First-principles data

With r²SCAN, we obtain for Ti4Nb3Pt2 (#164) a nearest neighbours (Nb–Nb) of 2.72 Å, a nearest neighbours (Ti–Nb) of 2.72 Å and a nearest neighbours (Ti–Pt) of 2.72 Å.
With r2SCAN+rVV10, we obtain for C15H14BrNO2 (P-1) a field gradient Vzz (N) of -7.24 ×10²¹ V/m², a field gradient's asymmetry (N) of 0.43, a quadrupole coupling size (N) of 3.58 MHz, a highest NQR line (N) of 3.07 MHz, a field gradient Vzz (Br) of 73.0 ×10²¹ V/m² and a field gradient's asymmetry (Br) of 0.11.
Calculations on PdAu8Zn2 (#12) with r²SCAN yield a theoretical band gap of 0.00 eV.
With r²SCAN, we obtain for Ti8Zn2C3N3 (#164) a unscreened plasma energy of free electrons of 3.04 eV, a least unscreened plasma energy over polarisations of 1.45 eV, a lowest plasmon of 12.60 eV, a sunlight absorbed by an opaque piece of 44 %, a daylight through a 10 nm film of 29 % and a width of hyperbolic range of 0.00 eV.